Task: estimate the PBEsol result for the band of the O-H stretch of hydrogen-bonded OH bonded to Si (the lower in wavenumber of 2 such; 2 modes per cell) at the reacting site after the step Ge-O-H* + HfCl4 → Ge-O-HfCl3* + HCl (earlier: GeCl4 binds at O-H and loses Cl as HCl, then H2O replaces the grafted group's Cl with OH, releasing HCl (three times)) on α-cristobalite SiO2(101) with 4.9 single silanols per nm² (1.6 nm² cell) (remark: the product may have lower forms).
Answer: d_avg of the bonds involved in the stretching mode 0.999 Å